{"compound": "tetragonal Nb2HfN", "space_group": "No. 129", "method": "DFT (r2SCAN)", "volume per atom [A^3/atom]": 15.1}